Calculated properties

compound  system  method  remark  result
hydroxylated monoclinic ZrO2 (001) facet with 7.5 μ-OH groups per nm²  Ta atom (in C12H29N3Ta; bonded to 3 N, and to 3 O of the surface) of the adsorbed product of the step O-H* + Ta(NtBu)(NEt2)3 → O-Ta(NtBu)(NEt2)2* + HNEt2, coverage 0.93 per nm²  r2SCAN ΔSCF on r2SCAN+rVV10 geometries  not checked against measurements; the product may have lower forms; less sure for a transition metal in a compound  core-level Ta 4f7/2 binding-energy shift (relative to Ta bonded to 4 N in gaseous Ta(NtBu)(NEt2)3) 0.34 eV; initial-state part of the Ta 4f7/2 shift (relative to Ta bonded to 4 N in gaseous Ta(NtBu)(NEt2)3) 1.19 eV; final-state (screening) part of the Ta 4f7/2 shift (relative to Ta bonded to 4 N in gaseous Ta(NtBu)(NEt2)3) -0.85 eV
uncovered (110) face of tantalum  Ta atom (in Cl3Ta; bonded to 3 Cl, and to 4 Ta of the surface) of reacted TaCl5 (split into Cl3Ta (on Ta) and 2 × Cl (on Ta)), coverage 0.81 per nm²  RPBE ΔSCF on r2SCAN+rVV10 geometries  not checked against measurements; other products may be lower; less sure for a transition metal in a compound  XPS chemical shift of Ta 4f7/2 vs. Ta bonded to 5 Cl in TaCl5(g) (adsorbate-free surface work function added) -5.83 eV
bare cubic TaN(100), distorted  surface Ta atom (bonded to 5 N, and to C of the adsorbate; 0.4 Å below the adsorbate-free surface's top heavy atom; one of 2 alike) beside reacted CF3 (split into CF2 (on Ta) and F (on Ta)), coverage 0.65 per nm²  RPBE ΔSCF on r2SCAN+rVV10 geometries  its lab check passed, but had no case like this; the thin slab distorts; the surface is metastable, as it has a lower form; the slab is probably too thin, so it may be 0.4 eV off; other products may be lower  Ta 4f7/2 BE shift from the substrate signal -0.53 eV